Simulation summary

| crystal | case | method | remark | ⁹¹Zr dipolar hyperfine term T (A∥ = a$_{iso}$ + 2T) [MHz] |
|---|---|---|---|---|
| baddeleyite (O$_2$Zr) | nitrogen–nitrogen complex (NO–NO), charge +1, spin 1/2, on the O site with 3 Zr at a mean 2.09 Å and the O site with 3 Zr at a mean 2.09 Å, about C1 symmetry, nucleus: Zr with 6 O at 2.06 to 2.29 Å and 1 N at 2.21 Å, 2.21 Å from the atom with the most spin | PBEsol on HSE06 geometries | the isotropic part lacks core polarization | -1.13 |